DFT results

Task: estimate the r²SCAN on HSE06 geometries result for a magnesium–titanium defect pair (Mg_Hf–Ti_Hf) in monoclinic hafnium oxide (charge -1, spin 1/2, about C1 symmetry, nucleus: O with 1 Mg at 2.16 Å and 2 Hf at 2.17 to 2.23 Å, with the most spin) (remark: this charge is never the stable one; in a test radical the isotropic part was over 25% off the all-electron value).
Answer: ¹⁷O Fermi contact term -88.8 MHz and anisotropic part b of the ¹⁷O hyperfine interaction (A∥ = a_iso + 2b) -113 MHz

Task: estimate the r²SCAN on HSE06 geometries result for a technetium-for-aluminum substitution in α-alumina (charge +3, spin 1/2, about C1 symmetry, nucleus: O with 1 Tc at 1.85 Å and 3 Al at 1.93 to 2.13 Å, 1.85 Å from the atom with the most spin) (remark: in a test radical the isotropic part was over 25% off the all-electron value).
Answer: ¹⁷O Fermi contact term -11.8 MHz and anisotropic part b of the ¹⁷O hyperfine interaction (A∥ = a_iso + 2b) -18.3 MHz

Task: estimate the DD-PBE0 on HSE06 geometries result for a carbon–silicon defect pair (C_O–Si_Zr) in m-zirconia (charge +3, spin 1/2, on the O site with 3 Zr at a mean 2.09 Å, about C1 symmetry, nucleus: O with 1 Si at 1.74 Å and 3 Zr at 2.21 to 2.46 Å, 2.63 Å from the atom with the most spin).
Answer: ¹⁷O Fermi contact term -8.28 MHz, anisotropic part b of the ¹⁷O hyperfine interaction (A∥ = a_iso + 2b) -2.84 MHz, eQV_zz/h at the ¹⁷O nucleus -2.63 MHz and Voronoi spin population of the atom 0.017 electrons

Q: What does DD-PBE0 on HSE06 geometries give for a technetium-for-silicon substitution in quartz (silica) (space group P3221, no. 154) (charge 0, spin 1/2, about C2 symmetry, nucleus: O with 2 Si at 1.61 Å, 3.95 Å from the atom with the most spin, mean of 2 alike) (remark: the ground state is unsure)?
A: The ¹⁷O Fermi contact term is -0.38 MHz, the anisotropic part b of the ¹⁷O hyperfine interaction (A∥ = a_iso + 2b) is -0.32 MHz, the eQV_zz/h at the ¹⁷O nucleus is -5.47 MHz and the Voronoi spin population of the atom is 0.001 electrons.

Task: estimate the DD-PBE0 on HSE06 geometries result for La on Hf's site next to interstitial H in HfZrO4 (space group Pc) (polar orthorhombic phase, Hf and Zr in alternate (001) planes, charge -1, spin 1/2, about C1 symmetry, nucleus: O with 1 H at 1.02 Å, 1 Hf at 2.09 Å, 1 Zr at 2.22 Å and 1 La at 2.48 Å, 3.51 Å from the atom with the most spin) (remark: this charge is never the stable one).
Answer: ¹⁷O Fermi contact term -73.9 MHz, anisotropic part b of the ¹⁷O hyperfine interaction (A∥ = a_iso + 2b) -11.5 MHz, eQV_zz/h at the ¹⁷O nucleus -6.30 MHz and Voronoi spin population of the atom 0.070 electrons

Q: What does r²SCAN on HSE06 geometries give for Sc on La's site in hexagonal La2O3 (space group P-3m1) (charge -1, spin 1/2, about Cs symmetry, nucleus: O with 4 La at 2.32 to 2.43 Å, 2.34 Å from the atom with the most spin, mean of 2 alike) (remark: the cell is far too small for this state; in a test radical the isotropic part was over 25% off the all-electron value)?
A: The ¹⁷O Fermi contact term is -3.75 MHz and the anisotropic part b of the ¹⁷O hyperfine interaction (A∥ = a_iso + 2b) is -3.69 MHz.

Q: What does DFT-HSE06 give for a magnesium–magnesium defect pair (Mg_Ga–Mg_Ga) in monoclinic gallium oxide (charge 0, spin 1, on the Ga site with 4 O at a mean 1.84 Å and the Ga site with 6 O at a mean 2.00 Å, about C1 symmetry, nucleus: O with 3 Ga at 1.86 to 2.00 Å, 2.48 Å from the atom with the most spin)?
A: The ¹⁷O Fermi contact term is -18.3 MHz, the anisotropic part b of the ¹⁷O hyperfine interaction (A∥ = a_iso + 2b) is -13.1 MHz, the eQV_zz/h at the ¹⁷O nucleus is 2.97 MHz, the EFG asymmetry parameter η is 0.05, the Voronoi spin population of the atom is 0.150 electrons and the s-orbital spin population in the atom's PAW sphere is 0.006 electrons.